distorted, bare (100) slab of cubic TaN, surface Ta atom (bonded to 5 N, and to O of the adsorbate; 0.6 Å below the adsorbate-free surface's top heavy atom) beside intact adsorbed MeOH, coverage 0.65 per nm²
functional: r2SCAN ΔSCF on r2SCAN+rVV10 geometries
remark: its lab check passed, but had no case like this; the thin slab distorts; the surface is metastable, as it has a lower form; the slab is probably too thin, so it may be 0.4 eV off
Ta 4f7/2 relative binding energy (substrate line set to zero): -0.09 eV
Ta 4f7/2 core-level shift excluding final-state screening, relative to the same line of the substrate: -0.22 eV
ΔBE_final(Ta 4f7/2) vs. substrate peak: 0.13 eV